Crystal & Symmetry & experiment & Theory & Remark & Result \\
\hline
monoclinic PbP2O6 & No. 12 & PbP2O6 (amorphous): refractive index 1.772 (at 546.1 nm) & PBEsol & - & frequency of the lowest Γ-point optical mode (negative values denote imaginary frequencies) -488.6 1/cm; ⟨ε∞⟩ 3.358; long-wavelength index of refraction (isotropic average) 1.832 \\
rhombohedral NaLuTe2 & No. 166 & - & r2SCAN & - & D_calc 6.137 g/cm^3; ⟨dNN⟩ 3.088 Å; unit cell dimension a 4.351 Å; cell length c 22.44 Å; avg. NN distance at the Lu site (6 neighbors) 3.043 Å \\
rhombohedral GaB4N4P & No. 160 & - & PET-MAD-S 1.6 (machine-learned potential) & - & incompressibility 252 GPa \\
CdTiSeO6 & P312 & - & PBEsol & - & static dielectric constant ε0 20.4 \\
cubic Sr6SiO8 & No. 225 & - & mTASK & - & theoretical band gap Eg 4.55 eV \\
monoclinic Sr2Zr3O8 & No. 12 & - & PBEsol & - & ⟨ε∞⟩ 3.959; long-wavelength index of refraction (isotropic average) 1.990 \\
rhombohedral SbAlO3 & No. 160 & - & r2SCAN+D3(BJ) & - & ⟨ε∞⟩ 4.732; long-wavelength index of refraction (isotropic average) 2.175; birefringence Δn (ne − no) -0.122 \\
tetragonal La2Cr2O3Se2 & No. 139 & - & LAK & not the ground state; doubtful: it includes the strain energy of another functional's geometry & formation energy -2.45 eV per atom \\